Simulation summary

alpha-quartz silica, magnesium-for-silicon substitution neighboring a sulfur-for-oxygen substitution, charge +2, atom: S with 2 O at 1.60 to 1.61 Å and 1 Si at 2.45 Å, part of the defect by HSE06 ΔSCF on r2SCAN geometries (remark: such values missed their lab check, which had only other elements) -> S 2p binding energy minus that of sulfur substituting for oxygen in charge state 0 6.60 eV
monoclinic gallium oxide, sulfur-for-oxygen substitution neighboring an oxygen self-interstitial, charge 0, on the O site with 3 Ga at 1.84 to 1.94 Å, atom: S with 1 O at 1.55 Å and 3 Ga at 2.25 to 2.30 Å, part of the defect by PBEsol ΔSCF on r2SCAN geometries (remark: such values missed their lab check, which had only other elements) -> S 2p binding energy minus that of sulfur substituting for oxygen in charge state 0 2.34 eV
alpha-gallium nitride, sulfur-for-nitrogen substitution neighboring a gallium vacancy, charge -2, atom: S with 3 Ga at 2.24 to 2.25 Å, part of the defect by r2SCAN ΔSCF (remark: such values missed their lab check, which had only other elements) -> S 2p binding energy minus that of sulfur substituting for nitrogen in charge state +1 -1.89 eV, S 2p initial-state CLS vs. S_N (q = +1) -1.84 eV, final-state relaxation contribution to the S 2p BE shift (reference: S on the N sublattice at charge +1) -0.05 eV
diamond cubic silicon, substitutional sulfur atom neighboring a substitutional tin atom, charge +2, atom: S with 3 Si at 2.38 to 2.39 Å and 1 Sn at 2.69 Å, part of the defect by PBEsol ΔSCF on r2SCAN geometries (remark: such values missed their lab check, which had only other elements; one k-point can split like atoms by about 0.3 eV; less sure, as charge may have moved towards the hole) -> S 2p binding energy minus that of sulfur substituting for silicon in charge state 0 1.09 eV
wurtzite zinc oxide, sulfur-for-oxygen substitution neighboring the hydrogen interstitial, charge +1, atom: S with 4 Zn at 2.22 to 2.31 Å, part of the defect by r2SCAN ΔSCF (remark: such values missed their lab check, which had only other elements) -> S 2p binding energy minus that of sulfur substituting for oxygen in charge state 0 0.70 eV, S 2p initial-state CLS vs. S_O (q = 0) 0.73 eV, final-state relaxation contribution to the S 2p BE shift (reference: S on the O sublattice at charge 0) -0.03 eV
2H-WS2 [P63/mmc], vacancy of S next to a vacancy of W, 2H polytype, at the measured lattice, charge 0, atom: S with 2 W at 2.35 to 2.37 Å and 1 S at 3.04 Å, 2.5 Å from the defect by r2SCAN ΔSCF (remark: such values missed their lab check, which had only other elements) -> S 2p binding energy shift with respect to the pristine bulk -1.19 eV, initial-state term of ΔEB(S 2p) (defective minus perfect crystal) -0.89 eV, screening contribution to the S 2p binding-energy shift with respect to the pristine crystal -0.30 eV
h-BN on monolayer MoS2, S atom (bonded to 3 Mo at 2.39 Å; 1.5 Å into the monolayer MoS2 from the interface) in a stack by PBEsol ΔSCF on HSE06+D3(BJ) geometries (remark: atoms' shifts narrowly missed their lab check; one small model of the interface) -> core-level S 2p binding-energy shift (relative to the mean line inside the monolayer MoS2) 0.00 eV, initial-state part of the S 2p shift (relative to the mean line inside the monolayer MoS2) 0.00 eV, final-state (screening) part of the S 2p shift (relative to the mean line inside the monolayer MoS2) 0.00 eV
diamond-cubic germanium [Fd-3m], substitutional nitrogen atom neighboring a substitutional sulfur atom, at the measured lattice, charge +1, atom: S with 3 Ge at 2.40 Å, part of the defect by r2SCAN ΔSCF (remark: such values missed their lab check, which had only other elements; one k-point can split like atoms by about 0.3 eV) -> S 2p binding energy minus that of sulfur substituting for germanium in charge state 0 0.46 eV, S 2p initial-state CLS vs. S_Ge (q = 0) 0.37 eV, final-state relaxation contribution to the S 2p BE shift (reference: S on the Ge sublattice at charge 0) 0.09 eV
4H-silicon carbide [P63mc], sulfur-for-carbon substitution, 4H polytype, charge 0, on the C site with 4 Si at 1.88 to 1.90 Å, atom: S with 4 Si at 2.16 to 2.49 Å, part of the defect by PBEsol ΔSCF on r2SCAN geometries (remark: such values missed their lab check, which had only other elements) -> S 2p binding energy minus that of sulfur substituting for carbon in charge state +2 -1.37 eV
2H-molybdenum disulfide [P63/mmc], fluorine-for-sulfur substitution, 2H polytype, at the measured lattice, charge +1, atom: S with 3 Mo at 2.38 to 2.41 Å, 4.2 Å from the defect by PBEsol ΔSCF on r2SCAN geometries (remark: such values missed their lab check, which had only other elements) -> S 2p binding energy shift with respect to the pristine bulk 0.48 eV